[r2SCAN] intermetallic Sr2InGa2 [P4/mbm]: real relative permittivity (n² − k²) at 633 nm = -4.9, imaginary part of the dielectric function at 633 nm = 14
[r2SCAN] Pd3Au3Zn2 [P-62m]: real relative permittivity (n² − k²) at 633 nm = -5.4, imaginary part of the dielectric function at 633 nm = 16
[r2SCAN] intermetallic MgPt5Zn4 [P4/mmm]: real relative permittivity (n² − k²) at 633 nm = -6.2, imaginary part of the dielectric function at 633 nm = 15
[r2SCAN] Zr3Zn [Pmma]: real relative permittivity (n² − k²) at 633 nm = -3.8, imaginary part of the dielectric function at 633 nm = 22
[r2SCAN] palladium arsenide Pd8As [I4/mmm]: real relative permittivity (n² − k²) at 633 nm = -16, imaginary part of the dielectric function at 633 nm = 21
[r2SCAN] intermetallic CaMg2 [I4/mmm]: real relative permittivity (n² − k²) at 633 nm = -19, imaginary part of the dielectric function at 633 nm = 13
[r2SCAN] intermetallic Ni2PtZn [I4/mmm]: real relative permittivity (n² − k²) at 633 nm = -13, imaginary part of the dielectric function at 633 nm = 23
[r2SCAN] CaLaNiCu [Amm2]: real relative permittivity (n² − k²) at 633 nm = -3.9, imaginary part of the dielectric function at 633 nm = 16
[r²SCAN+rVV10] Ag2CuAlTe4 [I-4]: real relative permittivity (n² − k²) at 633 nm = 0.67, imaginary part of the dielectric function at 633 nm = 1.0
[r2SCAN] Ni2ZrSi [P63/mmc]: real relative permittivity (n² − k²) at 633 nm = 9.2, imaginary part of the dielectric function at 633 nm = 13
[r2SCAN] iron cobalt zinc nitride Fe2CoZnN [P4/mmm]: real relative permittivity (n² − k²) at 633 nm = 4.6, imaginary part of the dielectric function at 633 nm = 17
[r2SCAN] RhInSn [I4/mmm]: real relative permittivity (n² − k²) at 633 nm = 0.80, imaginary part of the dielectric function at 633 nm = 14